amorphous SiO2 terminated with free OH groups at 1.4 per nm², etch step (*O)2SiF2 + H2O(g) → (*O)SiF2(OH) + *OH (H2O breaking the Si-O back bond; once the site has reacted with 1 HF), fourfold-coordinated Si, initially 1.58/1.58 Å from its F neighbors and 1.59/1.61 Å from its O neighbors, 1.61 Å bond dissociates, 1.45 nm² simulation cell by r2SCAN+rVV10 (remark: one patch of a glass that a learned potential made; one site of one small amorphous model; the surface is metastable, as it has a lower form) => zero-point contribution to the activation barrier measured from the adsorbed reactant -0.10 eV, ZPE correction to E_TS (referenced to the separated reactants) 0.00 eV, ZPE correction to E_ads (before reaction) 0.09 eV, zero-point term in the energy of reaction, referenced to the separated reactants 0.09 eV
reaction Rh(cod)(Cp)* + O* → Rh(cod)* + cyclo[CH(O)CHCHCHCH]* on Rh(211) precovered with 7.9 O per nm², 1.78 nm² cell, cod: 1,5-cyclooctadiene by rev-vdW-DF2 (remark: the barrier may be too high, as the path starts above the reactants' lowest state; the barrier may be too low, as DFT didn't follow the whole path; DFT didn't follow the whole path) => Rh-C separation at the saddle point for the dissociating bond 2.21 Å, transition-state C–O distance for the bond being formed 2.05 Å, ν_imag of the transition state (magnitude, slab frozen) 321 cm-1, transition-state net Bader charge of the adsorbate -0.13 e, zero-point energy correction to the forward activation energy 0.00 eV
amorphous gallium zinc oxide with an atomic Ga:Zn ratio of 1:2, O atom (bonded to 1 Ga and 3 Zn; 3.20 Å from the defect) at an O vacancy holding one H (charge +1; as H on metal; the missing O was bonded to 3 Ga; nearest metals Ga at 1.8 Å, Ga at 1.9 Å, Ga at 2.5 Å, Zn at 3.4 Å and Zn at 3.6 Å) by DFT (r2SCAN) (remark: such values missed their lab check; a learned potential made the glass; includes a lasting rearrangement of the glass) => C_Q(¹⁷O) -2.40 MHz, asymmetry parameter η of the electric field gradient tensor 0.85
bare (110)-oriented rutile GeO2 surface, etch step CH2F2(g) → CH2F (on 1 O) + F (on 1 Ge) (CH2F2 breaking its C-F bond), cell area 1.07 nm² by rev-vdW-DF2//r2SCAN+rVV10 (remark: not checked against measurements; sensitive to the slab's thickness) => adsorption energy E_ads before reaction (negative = exothermic) -0.63 eV, reaction energy from separated reactants to product -1.71 eV
Pt (space group Fm-3m), Rh solute substituting for Pt at the 60° dislocation with Burgers vector 1/2⟨110⟩, 1/2⟨110⟩(111) slip system, dislocation line along ⟨110⟩, one defect every 8.3 Å along the dislocation by DFT (PBEsol) => nearest-neighbor distance of Rh in the bulk 2.75 Å, q_Löwdin(Rh), bulk 0.11 e
Mo(110)-(2×1)-O (θ = 1/2, 3-fold hollow sites), C atom (in C4H10O3P; bonded to 3 H and C) of reacted BuPO3H2 (split into C4H10O3P (on Mo) and H (on O)), adsorbed at an areal density of 0.55/nm² by PBEsol ΔSCF on r2SCAN+rVV10 geometries (remark: its lab check passed, but had no case like this; other products may be lower; the hole is probably overscreened in this small cell) => C 1s BE (vs. E_F, one-point calibration to experiment) 285.05 eV
a free-standing (001) film of 6 cation layers cut from monoclinic (P21/c) Hf0.5Zr0.5O2, Hf and Zr in alternate planes, 2×1 cell, bare, doped with 2 Gd for Hf and 1 O vacancy per 53 Å² cell, dopants in the second cation layer at the face with the lower vacuum level before doping by one-shot HSE06 on r2SCAN+rVV10 orbitals and geometries (remark: the same calculation in r2SCAN+rVV10 missed its lab check; includes a lasting rearrangement of the host) => dopant segregation energy relative to the middle of the slab (negative = favorable) 0.006 eV per Gd
hydrogenated amorphous silicon carbide (SiC:H) with 42% H (modelled as Si40C44H60), reaction Si-Si + HBr → Si-Br + H-Si of one molecule with one Si-Si bond, at one 2.39 Å bond picked for a low transition state, for a low product and as typical, with the attacked Si bonded to 2 C and 2 Si, and the leaving Si to 1 H, 2 C and 1 Si at angles of 98°, 116° and 116° to the bond by r2SCAN+rVV10 (remark: barely checked against measurements; the glass is a bond-switching model; probably about 0.2 eV too low, to judge by coupled cluster on molecules) => transition state energy E_TS (referenced to the free gas and pristine glass) 1.25 eV, ΔE‡ relative to the molecule's lowest minimum beside the bond 0.84 eV
Si0.5Ge0.5(100)-(2×1), with one Cl on each dimer atom, O atom (in Cl2MoO2; bonded to Mo) of reacted MoO2Cl2 (turned into Cl3MoO2 (with Cl from the slab, on Si)), coverage 0.82 per nm² by r2SCAN ΔSCF on r2SCAN+rVV10 geometries (remark: not checked against measurements; one random arrangement of the alloy; other products may be lower) => O 1s CLS in the initial-state approximation, relative to O bonded to Mo in isolated MoO2Cl2 molecules 0.94 eV
bilayer of a-ZrO2 on top of a-SiO2, O atom (bonded to 1 Si at 1.64 Å and 2 Zr at 2.13 to 2.23 Å; 4.9 Å from the defect's centre; 0.1 Å into the amorphous ZrO2 from the interface) at an O vacancy (charge +1; spin moment 1 μB; 2.8 Å into the amorphous ZrO2 from the interface) in a stack by PBEsol ΔSCF on HSE06 geometries (remark: atoms' shifts narrowly missed their lab check; one small model of the interface; includes a wider rearrangement of the stack; atoms move off their sites) => initial-state component of the O 1s binding-energy shift, referenced to the average peak position inside the pristine a-ZrO2 0.41 eV, final-state term in ΔE_B(O 1s), taking the interior mean of the defect-free amorphous ZrO2 as zero 0.55 eV
adsorbate-free Al(111) surface, ordered monolayer of the carboxylic acid C13H26O2 (R-COOH → RCOO* + ½ H2, R = dodecyl), 3.63 molecules per square nanometre, with 1 in the computational cell by optB88-vdW on rev-vdW-DF2 geometries (remark: not checked against measurements; a thicker slab binds a little more weakly) => reaction energy per molecule relative to the uncoated surface and gas-phase molecules (negative = favorable) -3.25 eV
cubic In2O3, Hf–Ga defect pair (Hf_In–Ga_In), defect charge +1, sites: In (6 × O at 2.18 Å) and In (6 × O at 2.13–2.23 Å) by DFT (r2SCAN) => Q_In (Bader, single atom at r = 4.5 Å from the defect centre) 1.93 e, Q_In (Bader, single atom at r = 4.7 Å from the defect centre) 1.93 e, Q_In (Bader, single atom at r = 5.3 Å from the defect centre) 1.94 e
interstitial O near the interface of amorphous ZrO2 on amorphous Al2O3, 0.2 Å into the amorphous Al2O3 from interface 2, bonded to 1 Al + 1 O + 2 Zr at charge 0, bonded to 2 Al + 1 Zr at charge -2 by HISS (remark: one site in one model; a metastable level in HSE06; the same calculation in HSE06 missed its lab check) => (0/-1) charge transition level above the VBM of amorphous ZrO2 3.01 eV
adsorbed MoCl4 on the silicon-terminated (110) surface of Mo3Si already bearing 7.4 CH3 per square nanometer, supercell area of 1.35 nm² by rev-vdW-DF2 (remark: the layer has a lower arrangement that the search missed) => d_max(Mo-Cl) within the adsorbate 2.25 Å
conversion of adsorbed Ir(acac)3 into adsorbed Ir(CH3C(O)CC(CH3)O)(acac)2 plus adsorbed H on Ir(111) covered beforehand with 3.7 NH per nm², 1.61 nm² cell, acac: acetylacetonate by r2SCAN+rVV10//rev-vdW-DF2 (remark: the same calculation in rev-vdW-DF2 missed its lab check on clean surfaces' barriers; the layer has a lower arrangement that the search missed; the layer rearranges into a higher form than its reference, and a lower one may exist; the search may have missed a lower arrangement of the layer) => reaction barrier measured from the adsorbed reactant 0.65 eV
gaseous Ni(OH)(iPr-amd), name: (N,N'-diisopropylacetamidinato)(hydroxo)nickel by ωB97M-V//ωB97X-D3(BJ) (remark: not checked against measurements; the double hybrid and the other functionals disagree) => vertical first electron affinity 0.52 eV
INT1 for aqueous H3PO4/H3O⁺ cleavage of the Si-N bond in Si(NH2)(OH)2-N(SiH3)2, a silicon nitride cluster model, 3 further explicit waters, etchant at 1 mol/L, its parts already together, associative path; at this point: adduct by B3LYP-D4/C-PCM => interatomic distance r(Si-N) for the bond to the departing group 1.745 Å
amorphous indium zinc oxide with an atomic In:Zn ratio of 2:1, In atom (bonded to 4 O; 3.79 Å from the defect) at an O vacancy (charge 0; the missing O was bonded to 3 In and 1 Zn; nearest metals In at 1.6 Å, In at 2.1 Å, In at 2.4 Å, Zn at 2.7 Å and In at 3.7 Å) by DFT (r2SCAN) (remark: not checked against measurements; a learned potential made the glass; it may ionize in a larger cell; with the core hole its sign may differ) => In 1s BE shift (initial state only) vs. mean In BE of the defect-free film 0.13 eV, ΔE_B(In 1s, initial state) with respect to the same site in the defect-free cell -0.13 eV
oxygen vacancy near the a-La2O3/a-SiO2 interface, d = 5.8 Å from interface 2 into a-La2O3, local coordination 3 × La by hybrid DFT (HSE06) (remark: one site in one model) => total spin magnetization in charge state +2 0.00 Bohr magnetons, shortest distance between La atoms on opposite sides of the vacancy, charge state +2 3.75 Å
Ag3Sn (space group Pmmn), D0a, b < c < a, (010)[100] shear, other stress components relaxed by DFT (r2SCAN) (remark: not checked against measurements) => engineering shear strain γ at the ideal shear strength 12.1 %
InAlP2 (P-4m2) with Si on 12.5% of the Al sites (1.4×10²¹ cm⁻³), ordered alloy, periodic array of neutral dopants, at the undoped r2SCAN lattice, no spin-orbit coupling by LAK on r2SCAN geometries (remark: the same calculation in HSE06 missed its lab check; the sampled k-points may miss some valleys) => optical effective mass of the undoped host with the same number of electrons added in a jellium background 0.490 m_0, unscreened Drude plasma energy with the dopants replaced by jellium at the same free-electron density 1.96 eV
free-standing (101) slab of tetragonal (P42/nmc) ZrO2 with 6 cation layers, indexed with a = 3.6 Å, b = 3.6 Å, c = 5.2 Å, no adsorbates, Dy-doped in the first cation layer, 2 Dy on Zr sites and 1 O vacancy per 45 Å² cell by r2SCAN on r2SCAN+rVV10 geometries (remark: the same calculation in r2SCAN+rVV10 missed its lab check; the doped film is only metastable with the dopants in the middle) => Dy segregation energy from the middle of the slab, negative values favourable -0.505 eV per Dy
aqueous Si-N acid hydrolysis of Si(OH)3-NHSiH3 (SiN cluster model) with H3O⁺, A-type (associative) path, +1 explicit H2O, 1 M etchant by DLPNO-CCSD(T)/CBS//B3LYP-D4 plus ωB97M-V/SMD solvation (remark: this method missed its lab check; the change with temperature is unreliable; with so few waters the barrier may be far off; ωB97M-V's Si-N barriers are far below those from measured etch rates) => log10(k_Eyring/s⁻¹) per bond at 80 °C with 1 mol/L etchant 7.8, log10(k_Eyring/s⁻¹) per bond at 160 °C with 1 mol/L etchant 7.4
RhAl (space group Pm-3m), vacancy-assisted Mo migration, substitutional on the Rh site, paired with V_Rh by DFT (r2SCAN) => Bader charge on Mo at the saddle point -2.19 e, transition-state molybdenum magnetic moment 0 Bohr magnetons, relaxation volume ΔV_rel at the transition state 5.5 Å3, minimum Mo-Al distance at the transition state 2.56 Å, minimum Mo-Rh distance at the transition state 2.99 Å
amorphous In-Ga-Zn-O (In:Ga:Zn = 1:3:6), O atom (bonded to 3 Ga; 3.09 Å from the defect) at an O vacancy holding one H (charge -1; as H on metal; the missing O was bonded to 1 Ga and 3 Zn; nearest metals Zn at 1.9 Å, Zn at 2.0 Å, Ga at 2.1 Å, Zn at 2.7 Å and Ga at 2.8 Å) by HSE06 on r2SCAN geometries (remark: such values missed their lab check; a learned potential made the glass; metals trap two of the electrons, and in HSE06 such forms are almost never as stable as charge +1) => C_Q(¹⁷O) 5.23 MHz
Fe(110) (one adatom), added Fe atom (originally bonded to 4 Fe) carrying 2 hfac, 1.44 nm² supercell by r2SCAN+rVV10 (remark: crowded by its periodic images) => Bader charge q of the iron atom 1.19 e, total ligand charge by Bader partitioning -4.10 e, outward relaxation of the Fe atom 0.23 Å, minimum bond length of the Fe atom to the surface 2.44 Å, number of bonds still linking the Fe atom to the surface 2
HF attack on a Si(GeH3)(OH)2-GeH3 cluster representing SiGe with Si–Ge bond rupture in aqueous medium, 1 M etchant, 6 more waters treated explicitly, associative channel by r2SCAN-D4/SMD//B3LYP-D4 (remark: this method missed its lab check; the change with temperature is unreliable; ωB97M-V's barriers for Ge and SiGe are far above those from measured etch rates) => log10(k_Eyring/s⁻¹) per bond at 80 °C with 1 mol/L etchant 3.9
bare α-Al2O3(1-102), ordered monolayer of the amine C6H7N (R-NH2 → RNH2*, R = phenyl), 4.11 molecules per nm², 2 per cell by optB88-vdW on rev-vdW-DF2 geometries (remark: not checked against measurements) => reaction energy per molecule relative to the uncoated surface and gas-phase molecules (negative = favorable) -2.04 eV
otherwise H-passivated Ge(001)-2×1 surface, reaction SnCl3* + H* → SnCl2* + HCl(g) (elimination from an adsorbed fragment; the group's Cl leaves with the other site's H) at the two atoms of one dimer (Ge-SnCl3 and Ge-H), 2.56 nm² supercell by rev-vdW-DF2//r2SCAN+rVV10 (remark: not checked against measurements; the path's product lies well above the lowest; the surface rearranged as it relaxed) => reaction energy to the separated products 1.66 eV, pre-desorption reaction energy (to adsorbed products) 1.47 eV, energy needed to release the adsorbed product into the gas phase 0.18 eV
InP (110) surface, bare before adsorption, with 20.4 × 10¹⁴ F atoms/cm² adsorbed, 1.47 nm² supercell by r2SCAN+rVV10 (remark: a rebuilt layer, which a real surface needn't reach; this method missed its lab check on level shifts) => valence band maximum of the slab's upper half relative to vacuum -6.95 eV, CBM of the slab's upper half vs. vacuum -5.02 eV
Cu on In's site with added H near the interface of amorphous HfO2 on amorphous In2O3, 3.2 Å into the amorphous In2O3 from interface 1 by hybrid DFT (HSE06) (remark: one site in one model; a metastable level; the glass itself may hold the carrier; includes a wider rearrangement of the stack; its depth differs with its charge; not checked against measurements) => (+2/+1) charge transition level above the VBM of amorphous In2O3 1.18 eV
ordered Hf0.5Zr0.5O2 (space group Pc), S dopant on an O site, O site, 2 Hf + 1 Zr neighbours at a mean 2.11 Å, net moment 0 μB at charge +2 and 1 μB at charge +1, metastable form at charge +1 by HISS (remark: a lower electronic state was found; one charge is never the lowest (negative U); one vibration describes it poorly; such values missed their lab check) => mean number of phonons emitted (Huang–Rhys factor) on relaxing in charge state +2 from the charge +1 geometry 50, ħΩ (charge +2, +2/+1 configuration coordinate) 61 meV, mean number of phonons emitted (Huang–Rhys factor) on relaxing in charge state +1 from the charge +2 geometry 100, ħΩ (charge +1, +2/+1 configuration coordinate) 28 meV